Calculated properties

Compound	System	Theory	Remark	Adsorption energy (negative if bound) [eV]
SiHMe3 adsorbed on Ir(111), with a quarter layer of O in fcc hollows (2×2)	coverage 0.98 per nm², intact	rev-vdW-DF2	not checked against measurements; at best metastable, as a reacted form is lower in r2SCAN+rVV10	-1.27